Compound	Symmetry	Method	Formation enthalpy [eV/atom]
TaNb6Mo3	P21/m	r²SCAN	-0.08